First-principles data

r2SCAN+U gives A-site-ordered perovskite YCu3Mn4O12 a unscreened plasma energy of free electrons of 2.04 eV, a sunlight absorbed by an opaque piece of 74 %, a daylight through a 10 nm film of 59 % and a mean interband ε2 from 800 to 2500 nm of 2.6.
r2SCAN+rVV10 predicts that K3Sr2PaTe6 (C2/m) has an energy above hull of 0.0 meV/atom, a cohesive energy of 3.90 eV/atom, a density of 4.71 g/cm³ and a formation energy with spin-orbit coupling of -1.527 eV/atom.
r²SCAN predicts that Ba3Mg7In4 (C2/m) has a mean Bader basin volume (Ba) of 30.2 Å³, a mean Bader basin volume (Mg) of 15.2 Å³ and a mean Bader basin volume (In) of 54.6 Å³.
r²SCAN gives Sr2PdIn3 (Cm) an interband ε2 (0.5 eV) of 38, an interband ε2 (0.75 eV) of 55, an interband ε2 (1 eV) of 37, an interband ε2 (1.25 eV) of 28, an interband ε2 (1.5 eV) of 25 and an interband ε2 (2 eV) of 21.
r2SCAN+rVV10 predicts that MgSn2Bi (P2_1/m) has a formation energy of 0.0 eV/atom.
r²SCAN gives ScZrFeSi2 (C2/m) a mean Bader basin volume (Sc) of 11.8 Å³, a mean Bader basin volume (Zr) of 14.7 Å³, a mean Bader basin volume (Fe) of 14.5 Å³ and a mean Bader basin volume (Si) of 20.6 Å³.
HSE predicts that Ca2IrPdN (P4/mmm) has a calculated band gap of 0.0 eV.
r²SCAN predicts that Y2Ni4RhGa3 (P-4m2) has a bulk modulus of 131 GPa.